First-principles data

Q: What does HSE06 give for a (11-20)-oriented Al2 Ir1 La1 surface (R3m) (8.7 Å film)?
A: The calculated E_gap is 0.0 eV.

Q: What does r2SCAN give for the O_F defect in F1 Pr1 S1 (P4/nmm) (25% O)?
A: The total spin magnetic moment of the cell is 7.029 μB and the maximum atom-resolved spin moment is 1.754 μB.

Task: estimate the mTASK result for the N_O defect in Hf2 O1 (Pnnm) (1 in 8).
Answer: electronic density of states near the Fermi level (within about 0.4 eV) 0.285 states/eV per atom

Task: estimate the MACE-MPA-0 (machine-learned potential) result for Ag4 As2 Ba1 Sb2 Sr3 (Cm).
Answer: cell volume per atom 28 Å3/atom